DFT results

| Crystal | Symmetry | Case | Functional | Result |
|---|---|---|---|---|
| ZnFe2HfO6 | #146 | - | DFT (PBE) | unit cell dimension a 5.208 angstrom; cell length c 14.06 angstrom; density 6.809 g/cm^3; mean nearest-neighbour (NN) spacing 1.971 angstrom; shortest center-to-vertex distance in the O coordination polyhedron 1.949 angstrom; maximum first-shell O–neighbour separation r_max 2.258 angstrom |
| Hf3ZrO8 | #38 | +1.6% uniaxial strain along [100] | DFT (PBEsol) | maximum first-shell Zr–neighbour separation r_max 2.094 angstrom; average strain perpendicular to the loading direction -0.526 % |